initially bare β-Si3N4(10-10), after adsorbing 1.5 HCl per nm², 1.32 nm² cell | HSE06//r²SCAN+rVV10 (remark: a rebuilt layer, which a real surface needn't reach) | shift of the vacuum level from the unmodified surface, relative to the potential deep in the slab: -0.43 eV
initially bare rutile TiO2(110), after adsorbing 0.9 HF per nm², 1.15 nm² cell | RPBE//r²SCAN+rVV10 (remark: sensitive to the slab's thickness) | shift of the vacuum level from the unmodified surface, relative to the potential deep in the slab: 0.02 eV
restructured amorphous InGaZnO<sub>4</sub> surface bearing OH groups following uptake of 6.9 HF per nm², 1.16 nm² supercell | RPBE//r²SCAN+rVV10 (remark: a rebuilt layer, which a real surface needn't reach; one patch of a glass that a learned potential made) | shift of the vacuum level from the unmodified surface, relative to the potential deep in the slab: 0.47 eV
4H-SiC(0001), with one H on each top Si atom, after adsorbing 12.2 O per nm², 0.98 nm² supercell | HSE06//r²SCAN+rVV10 (remark: a rebuilt layer, which a real surface needn't reach; on the hexagonally stacked one of this polytype's two terraces; r2SCAN+rVV10 missed its lab check on level shifts) | shift of the vacuum level from the unmodified surface, relative to the potential deep in the slab: -2.26 eV
a rearranged form of amorphous Al2O3 with OH, after replacing 0.9 OH per nm² by F, 1.11 nm² cell | HSE06//r²SCAN+rVV10 (remark: one patch of a glass that a learned potential made) | shift of the vacuum level from the unmodified surface, relative to the potential deep in the slab: 0.18 eV
a rearranged form of fluorinated β-Ga2O3(010), with terminal F and bridging F, after replacing 4.4 O per nm² by 2 F each, 1.37 nm² cell | rev-vdW-DF2//r²SCAN+rVV10 (remark: a rebuilt layer, which a real surface needn't reach) | shift of the vacuum level from the unmodified surface, relative to the potential deep in the slab: 0.21 eV
AlN(10-10), with one NH2 on each top Al and one H on each top N, after replacing 1.1 NH2 per nm² by Cl, 0.93 nm² supercell | HSE06//r²SCAN+rVV10 | shift of the vacuum level from the unmodified surface, relative to the potential deep in the slab: 0.46 eV
restructured amorphous Ta<sub>2</sub>O<sub>5</sub> surface bearing OH groups following uptake of 4.7 HF per nm², 1.27 nm² supercell | rev-vdW-DF2//r²SCAN+rVV10 (remark: a rebuilt layer, which a real surface needn't reach; one patch of a glass that a learned potential made) | shift of the vacuum level from the unmodified surface, relative to the potential deep in the slab: 0.88 eV
surface obtained by adsorbing 10.0 HF per nm² on bare a-HfO<sub>2</sub>, 1.20 nm² supercell | HSE06//r²SCAN+rVV10 (remark: a rebuilt layer, which a real surface needn't reach; one patch of a glass that a learned potential made) | shift of the vacuum level from the unmodified surface, relative to the potential deep in the slab: 0.12 eV
fluorinated monoclinic ZrO2(001), with 7.5 bridging F per nm², after adsorbing 3.7 HF per nm², 1.07 nm² cell | RPBE//r²SCAN+rVV10 | shift of the vacuum level from the unmodified surface, relative to the potential deep in the slab: 0.08 eV
O-modified H:Si<sub>0.5</sub>Ge<sub>0.5</sub>(100)-(2×1) (0.8 O adsorbed per nm², initially one H per dimer atom), 1.23 nm² supercell | HSE06//r²SCAN+rVV10 (remark: a rebuilt layer, which a real surface needn't reach; one random arrangement of the alloy; r2SCAN+rVV10 missed its lab check on level shifts) | shift of the vacuum level from the unmodified surface, relative to the potential deep in the slab: 0.05 eV
hydroxylated α-cristobalite SiO<sub>2</sub>(101) (4.9 single silanols/nm²) after adsorption of 4.9 HF/nm², 1.63 nm² supercell | rev-vdW-DF2//r²SCAN+rVV10 | shift of the vacuum level from the unmodified surface, relative to the potential deep in the slab: 0.99 eV